Calculated properties

An ordered monolayer of the alcohol C8H18O (R-OH → RO* + H*, R = octyl, H* on a surface anion) on clean rutile SnO2(110) slab (2.33 molecules per nm², 1 per cell) was studied in optB88-vdW on rev-vdW-DF2 geometries (remark: not checked against measurements; sensitive to the slab's thickness), where its reaction energy per molecule (from the uncoated surface and the gas, negative if favourable) equals -2.71 eV.

An ordered monolayer of the phosphonic acid C4H11O3P (R-PO(OH)2 → RPO3H* + H*, R = butyl, H* on a surface anion) on bare (1-102)-oriented α-Al2O3 substrate (2.74 molecules per nm², 2 per cell) was studied in rev-vdW-DF2 (remark: not checked against measurements; protons moved, so the layer isn't quite the equation's product), where its reaction energy per molecule (from the uncoated surface and the gas, negative if favourable) equals -4.29 eV and its reaction energy per area (from the uncoated surface and the gas, negative if favourable) equals -11.7 eV/nm².

Within r²SCAN+rVV10 on rev-vdW-DF2 geometries, an ordered monolayer of the phosphonic acid C7H9O3P (R-PO(OH)2 → RPO3H* + H*, R = benzyl, H* on a surface anion) on ZrO2(-111) (monoclinic, clean surface) (2.25 molecules per nm², 1 per cell) (remark: not checked against measurements; protons moved, so the layer isn't quite the equation's product) is found to have a reaction energy per molecule (from the uncoated surface and the gas, negative if favourable) of -4.28 eV.

An ordered monolayer of the carboxylic acid C7HF5O2 (R-COOH → RCOO* + H*, R = pentafluorophenyl, H* on a surface anion) on clean anatase TiO2(101) surface (2.07 molecules per nm², 2 per cell) was studied in BEEF-vdW on rev-vdW-DF2 geometries (remark: not checked against measurements), where its reaction energy per molecule (from the uncoated surface and the gas, negative if favourable) equals -1.21 eV.